Simulation summary

Formula  Space group  Method  Calculated energy gap [eV]
InAl2P3  Imm2  r2SCAN+rVV10  1.8
Sr3ZnNb2O9  P-3m1  DD-r2SCANH with spin-orbit coupling  5.2